{"formula": "PdAu5Cd", "sg": "Cm", "case": "(31-1) surface", "xc": "DFT (r2SCAN)", "r2SCAN H2(g) dissociative chemisorption barrier [eV]": 0.21, "ΔE‡_diss(H2*, r²SCAN) [eV]": 0.35, "energy of the H2 dissociation transition state with the r2SCAN functional [eV]": 0.21, "molecular H2 adsorption energy (DFT, r2SCAN) [eV]": -0.14, "r2SCAN dissociative adsorption energy of H2 (adjacent fragments) [eV]": -0.05}
{"formula": "La2ZnTiO6", "sg": "R-3, no. 148", "xc": "DFT (r2SCAN)", "E_f [eV per atom]": -3.3}